Computed values

Ba2Al2Se5 [#14] by DFT (r2SCAN) => net spin moment 0.00 Bohr magnetons per atom